[HSEsol] Cu2HgSiSe4 (C2): computed band gap = 1.00 eV
[PBE+D3(BJ)] rocksalt LiCl(110) surface (Fm-3m), 14.3 Å film: surface energy = 0.54 J/m²
[PBEsol] tetragonal V2Al5(100) surface (P4/mbm), 13.4 Å film: mean distance to the nearest neighbour = 2.637 Å, distance between the film's outermost nuclei = 12.59 Å, shortest distance between two atoms = 2.583 Å
[PBEsol] L10 CoPt(110) surface (P4/mmm), 7.5 Å film: mean distance to the nearest neighbour = 2.535 Å, distance between the film's outermost nuclei = 5.603 Å, shortest distance between two atoms = 2.520 Å
[PBE] tetragonal rutile VO2(100) surface, 9.2 Å film: surface energy = 0.47 J/m²
[HSE06] SnSSe, neutral Sn vacancy (next to 4 S and 2 Se) in a sheet, 27-atom cell (remark: doubtful): ionization potential = 6.81 eV
[HSE06@PBE] zincblende AlAs(110) surface, 12.2 Å film: computed band gap = 1.72 eV [experiment: bulk AlAs (F-43m): band gap = 2.23 eV]
[HSE06] rhombohedral K4ZnP2 (R-3m), neutral Zn vacancy defect (Vac_Zn), 28-atom cell (remark: doubtful: the run may have ended in a false, metastable or unconverged electronic or spin state): computed widest gap near the Fermi level = 1.103 eV, computed gap between filled and empty levels = 1.103 eV, net spin moment of the cell = 2 μB, largest spin moment on one atom = 0.352 μB
[LDA] trigonal ZrS2 (P-3m1), isolated sheet, 3 layers: electron affinity = 5.65 eV
[PBE+rVV10L] BAlAsSb (R3m), (11-20) surface, 3.9 Å film: ionization potential = 5.30 eV
[PBEsol] WMo4 (Fmmm), (010) surface, 6.7 Å film: density of states within about 0.2 eV of the Fermi level = 0.957 states/eV per atom
[PBE] hexagonal AuAg4In3 (P-6m2): density of states within about 0.4 eV of the Fermi level = 0.310 states/eV per atom
[PBE+D3(BJ)] monoclinic SnPtS4 (C2/m), isolated sheet, 1 layer: cleavage energy = 0.35 J/m²
[r2SCAN] monoclinic HfTi2NiSi4 (Pm): computed band gap = 0.00 eV
[PET-OMat-S (machine-learned potential)] orthorhombic Ni2Ge(010) surface (Pnma), 5.8 Å film: surface energy = 1.56 J/m²
[HSE06@PBE] MgZnO2 (P3m1), neutral O vacancy (next to 1 Mg and 3 Zn), 36-atom cell: computed widest gap near the Fermi level = 2.915 eV, computed gap between filled and empty levels = 2.915 eV [experiment: Mg0.5Zn0.5O (alloy): band gap = 4.5 eV (film, metastable solid solution)]
[r2SCAN] L21 Ni2MnSn(110) surface, 6.3 Å film (remark: doubtful: it includes the strain energy of another functional's geometry): surface energy = 1.29 J/m²
[r2SCAN] WSeTe, sheet (remark: doubtful): electron affinity = 4.08 eV
[PET-OMat-S (machine-learned potential)] wurtzite MgSe (P63mc), neutral Cu interstitial, 36-atom cell, Mg-rich: defect formation energy = 2.00 eV
[PBEsol] tetragonal WO3 (P4/ncc), substitutional Nb on the W site (Nb_W), 1 in 8 (remark: doubtful): substitution energy = 0.23 eV
[MACE-MPA-0 (machine-learned potential)] orthorhombic Ag2CuSn (Pmm2): shear modulus (Hill average) = 19.81 GPa, Young's modulus (Hill average) = 54.54 GPa, Poisson's ratio (Hill average) = 0.376
[LDA] Au2Cu2InSn3 (P3m1) (remark: doubtful: it includes the strain energy of another functional's geometry): energy of mixing from AuCuSn2 and AuCuIn2 in the P-3m1 structure = -10.14 meV/atom
[PBE] wurtzite CdS (P63mc), (11-20) surface, 6.2 Å film: computed smallest direct gap = 2.117 eV [experiment: bulk CdS (P63mc): band gap = 2.4 eV (295 K)]
[LDA] Zn2Al5 (C2/m): density of states within about 0.4 eV of the Fermi level = 0.383 states/eV per atom